According to LAK on r2SCAN geometries, an O atom (bonded to 1 In and 2 Ga; 2.93 Å from the defect) at an O vacancy (charge +2; the missing O was bonded to 3 In; nearest metals In at 2.3 Å, In at 2.4 Å, In at 3.0 Å, Ga at 3.5 Å and In at 3.6 Å) in amorphous InGaZnO4 of low density (5.53 g/cm³) (remark: such values missed their lab check; a learned potential made the glass; includes a lasting rearrangement of the glass) has an electric quadrupole coupling constant C_Q of the O-17 nucleus of 4.34 MHz.

At the r2SCAN level, an O atom (bonded to 3 In and 1 Ga; 3.90 Å from the defect) at interstitial H (charge -1; as a hydroxyl; nearest metals Ga at 2.4 Å, Ga at 2.5 Å, In at 2.7 Å, In at 2.7 Å and Ga at 2.7 Å) in amorphous InGaO_x (In/Ga = 1/1) (remark: such values missed their lab check; a learned potential made the glass; metals trap two of the electrons, and in HSE06 such forms are almost never as stable as charge +1; includes a lasting rearrangement of the glass) shows an electric quadrupole coupling constant C_Q of the O-17 nucleus of 2.18 MHz and a η$_{Q}$ of 0.83.

At the HSE06 on r2SCAN geometries level, an O atom (bonded to 2 In and 2 Zn at 1.92 to 2.43 Å) in amorphous In-Ga-Zn oxide (In:Ga:Zn = 10:1:1) (defect-free, quenched sample 2) (remark: such values missed their lab check; a learned potential made the glass) shows an electric quadrupole coupling constant C_Q of the O-17 nucleus of 3.20 MHz.

According to r2SCAN, an O atom (bonded to 3 In and 1 Ga; 3.01 Å from the defect) at an O vacancy holding two H (charge +2; as one H on metal and a hydroxyl; the missing O was bonded to 3 In and 1 Ga; nearest metals In at 2.1 Å, Ga at 2.1 Å, In at 2.4 Å, In at 2.6 Å and In at 3.3 Å) in amorphous InGaO_x (In/Ga = 2/1) (remark: such values missed their lab check; a learned potential made the glass) has an electric quadrupole coupling constant C_Q of the O-17 nucleus of 2.45 MHz and a η$_{Q}$ of 0.44.

According to HSE06 on r2SCAN geometries, an O atom (bonded to 1 Ga and 2 Zn; 3.18 Å from the defect) at interstitial H (charge -1; as a hydroxyl; nearest metals Zn at 2.4 Å, Ga at 2.4 Å, Zn at 2.6 Å, Ga at 2.9 Å and Zn at 3.2 Å) in amorphous In-Ga-Zn-O (In:Ga:Zn = 1:3:6) (remark: such values missed their lab check; a learned potential made the glass; it may ionize in a larger cell; metals trap two of the electrons, and in HSE06 such forms are almost never as stable as charge +1) has an electric quadrupole coupling constant C_Q of the O-17 nucleus of 5.41 MHz.

According to HSE06 on r2SCAN geometries, an O atom (neighbours Ga at 1.91 Å (which has 4 O), Ga at 1.91 Å (4 O), Zn at 2.01 Å (3 O), Zn at 2.14 Å (4 O); 2.68 Å from the defect) at an O vacancy holding one H (charge +1; as H on metal; the missing O was bonded to 1 Ga and 3 Zn; nearest metals Zn at 1.7 Å, Zn at 1.8 Å, Zn at 2.6 Å, Ga at 3.2 Å and Ga at 3.2 Å) in amorphous GaZnO_x (Ga/Zn = 1/1) (remark: such values missed their lab check; a learned potential made the glass; includes a lasting rearrangement of the glass) has an electric quadrupole coupling constant C_Q of the O-17 nucleus of 2.69 MHz and a η$_{Q}$ of 0.87.

According to r2SCAN, an O atom (bonded to 1 In and 2 Zn at 1.94 to 2.10 Å) in amorphous In-Ga-Zn-O (In:Ga:Zn = 1:3:2) (defect-free, quenched sample 1) (remark: such values missed their lab check; a learned potential made the glass) has an electric quadrupole coupling constant C_Q of the O-17 nucleus of 3.09 MHz and a η$_{Q}$ of 0.62.

At the LAK on r2SCAN geometries level, an O atom (bonded to 2 In and 2 Zn; 3.26 Å from the defect) at interstitial H (charge -1; as H on metal; nearest metals Zn at 1.7 Å, In at 2.0 Å, Zn at 2.5 Å, Ga at 3.1 Å and Zn at 3.1 Å) in amorphous In-Ga-Zn oxide (In:Ga:Zn = 1:1:2) (remark: such values missed their lab check; a learned potential made the glass; usually not the lowest form at this charge) shows an electric quadrupole coupling constant C_Q of the O-17 nucleus of -3.70 MHz.

At the r2SCAN level, an O atom (bonded to 3 Ga; 3.05 Å from the defect) at an O vacancy (charge 0; the missing O was bonded to 2 Ga and 1 Zn; nearest metals Ga at 1.5 Å, Ga at 1.7 Å, Zn at 2.2 Å, Ga at 3.2 Å and Ga at 3.3 Å) in amorphous Ga-Zn oxide (Ga:Zn = 2:1) (remark: such values missed their lab check; a learned potential made the glass) shows an electric quadrupole coupling constant C_Q of the O-17 nucleus of 5.27 MHz and a η$_{Q}$ of 0.61.

At the r2SCAN level, an O atom (bonded to 4 Zn at 1.93 to 2.08 Å) in amorphous In-Ga-Zn-O (In:Ga:Zn = 1:1:4) (defect-free, quenched sample 1) (remark: such values missed their lab check; a learned potential made the glass) shows an electric quadrupole coupling constant C_Q of the O-17 nucleus of -0.96 MHz and a η$_{Q}$ of 0.68.

At the HSE06 on r2SCAN geometries level, an O atom (bonded to 3 In and 1 Zn; 3.25 Å from the defect) at interstitial H (charge -1; as a hydroxyl; nearest metals Ga at 2.3 Å, Zn at 2.5 Å, In at 2.7 Å, In at 2.8 Å and Zn at 2.8 Å) in amorphous In-Ga-Zn-O (In:Ga:Zn = 2:1:1) (remark: such values missed their lab check; a learned potential made the glass; it may ionize in a larger cell; metals trap two of the electrons, and in HSE06 such forms are almost never as stable as charge +1; includes a lasting rearrangement of the glass) shows an electric quadrupole coupling constant C_Q of the O-17 nucleus of 3.79 MHz.

According to r2SCAN, an O atom (of a hydroxyl; neighbours In at 2.08 Å (which has 5 O), In at 2.26 Å (6 O), In at 2.59 Å (5 O); H at 0.986 Å; 0.99 Å from the defect) at interstitial H (charge -1; as a hydroxyl; nearest metals In at 2.6 Å, In at 2.6 Å, In at 2.7 Å, Ga at 2.8 Å and In at 2.8 Å) in amorphous In-Ga-Zn oxide (In:Ga:Zn = 2:2:1) (remark: such values missed their lab check; a learned potential made the glass; it may ionize in a larger cell; metals trap two of the electrons, and in HSE06 such forms are almost never as stable as charge +1) has an electric quadrupole coupling constant C_Q of the O-17 nucleus of -5.04 MHz and a η$_{Q}$ of 0.79.

At the r2SCAN level, an O atom (bonded to 4 In at 2.14 to 2.28 Å) (the higher in coupling of 2 such) in In$_{2}$O$_{3}$ in the amorphous state (defect-free, quenched sample 3) (remark: such values missed their lab check; a learned potential made the glass; the sign means little, as η is near 1) shows an electric quadrupole coupling constant C_Q of the O-17 nucleus of 1.90 MHz and a η$_{Q}$ of 0.93.

At the LAK on r2SCAN geometries level, an O atom (bonded to 3 In and 1 Zn; 3.45 Å from the defect) at interstitial H (charge -1; as a hydroxyl; nearest metals Zn at 2.5 Å, Zn at 2.6 Å, In at 2.6 Å, In at 2.6 Å and In at 2.8 Å) in amorphous InZnO_x (In/Zn = 2/1) (remark: such values missed their lab check; a learned potential made the glass; it may ionize in a larger cell; metals trap two of the electrons, and in HSE06 such forms are almost never as stable as charge +1; includes a lasting rearrangement of the glass) shows an electric quadrupole coupling constant C_Q of the O-17 nucleus of 2.33 MHz.

At the r2SCAN level, an O atom (bonded to 4 In; to 3 In without the defect; 2.70 Å from the defect) at an O vacancy holding one H (charge +1; as H on metal; the missing O was bonded to 3 In; nearest metals In at 2.0 Å, In at 2.1 Å, In at 2.2 Å, In at 3.7 Å and In at 3.7 Å) in amorphous InGaO_x (In/Ga = 3/1) (remark: such values missed their lab check; a learned potential made the glass) shows an electric quadrupole coupling constant C_Q of the O-17 nucleus of 1.72 MHz and a η$_{Q}$ of 0.72.

According to r2SCAN, an O atom (bonded to 1 In, 1 Ga and 2 Zn; 2.61 Å from the defect) at interstitial H (charge -1; as H on metal; nearest metals In at 1.7 Å, Ga at 1.9 Å, Zn at 2.9 Å, Ga at 3.0 Å and Ga at 3.2 Å) in amorphous In-Ga-Zn-O (In:Ga:Zn = 3:1:2) (remark: such values missed their lab check; a learned potential made the glass; usually not the lowest form at this charge) has an electric quadrupole coupling constant C_Q of the O-17 nucleus of -2.91 MHz and a η$_{Q}$ of 0.41.